Simulation summary

Compound	Symmetry	Case	Theory	Remark	Mean density of states in a window of roughly ±0.4 eV centred on EF [states/eV per atom]
LaPt	Cmcm	neutral La vacancy, 24-atom cell	r2SCAN meta-GGA	-	0.645
Rh3Ta4	P6/mmm	neutral O at an interstitial site, 28-atom supercell	HSE06 hybrid DFT	doubtful: the average over energy may be far from the value at the Fermi level itself, and can even change the other way	0.502
Ag3LaZn2	P6/mmm	neutral antisite Ag on the Zn sublattice, 36-atom supercell	r²SCAN+SOC	-	0.544
ordered Ba0.75Sr0.25Si2	P-3m1	-	HSE06 hybrid DFT	-	0.182